compound; case; method; remark; result
amorphous Ga-Zn mixed oxide with a molar Ga-to-Zn ratio of 1:1; "Ga atom (bonded to 4 O; 3.59 Å from the defect) at interstitial H (charge -1; as H on metal; nearest metals Ga at 1.6 Å, Zn at 1.7 Å, Zn at 2.7 Å, Ga at 2.7 Å and Ga at 3.2 Å)"; HSE06 on r²SCAN geometries; "such values missed their lab check; a learned potential made the glass; usually not the lowest form at this charge; includes a lasting rearrangement of the glass"; ⁷¹Ga NMR quadrupolar coupling parameter C_Q -19.5 MHz
amorphous phase of In-Ga-Zn-O with 1:2:1 cation stoichiometry; "Ga atom (bonded to 4 O; 3.40 Å from the defect) at an O vacancy (charge +2; the missing O was bonded to 1 In and 3 Ga; nearest metals In at 2.0 Å, Ga at 2.3 Å, Ga at 2.3 Å, Ga at 2.6 Å and Ga at 3.4 Å)"; DFT-r2SCAN; "such values missed their lab check; a learned potential made the glass; includes a lasting rearrangement of the glass"; "⁷¹Ga NMR quadrupolar coupling parameter C_Q 9.3 MHz; asymmetry parameter η of the electric field gradient tensor 0.59"